Simulation summary

We ran r2SCAN meta-GGA on Mg2Pd8Zn in P4/mmm and found that its first-neighbor distance r(Pd–Zn) is 2.51 Å, its first-neighbor distance r(Mg–Pd) is 2.75 Å and its nearest-neighbour Pd–Pd distance is 2.77 Å. When LiCe2GaS5 in Cmc21 is calculated with r2SCAN meta-GGA, the m_e* along a is 0.47 m_0, the electron effective mass along the c axis is 1.6 m_0 and the electron effective mass m_e* along the b direction is 2.7 m_0.